Within DFT (r2SCAN), Ni6CoSi7 [P4/mmm] is found to have a cell length a of 2.773 Å, a unit cell dimension c of 19.77 Å, a density of 6.639 g/cc, a mean nearest-neighbour distance of 2.403 Å, a shortest Ni–neighbor distance in the first coordination shell of 2.395 Å and a distance from Ni to its farthest first-shell neighbor of 2.439 Å.

orthorhombic CrFCl$_{2}$ [Immm] (+1% biaxial strain in the (001) plane) was studied in TASK, where its hole effective mass m$_{h}$* harmonically averaged over directions equals 2.144 m₀ and its largest local magnetic moment (spin contribution) equals 2.932 μ_B.

Within MACE-MPA-0 (machine-learned potential), hexagonal Ta$_{2}$VMn$_{3}$ [P6$_{3}$/mmc] is found to have a bulk modulus K of 221 GPa.

Within EAM (force field), tetragonal Ni$_{7}$Al [I4/mmm] is found to have a Hill shear modulus of 64.66 GPa, a polycrystalline Young's modulus (Hill) of 169.3 GPa, a C$_{11}$ of 203.4 GPa, a C$_{12}$ of 123.6 GPa, a C$_{13}$ of 123.1 GPa and a C$_{33}$ of 188.2 GPa.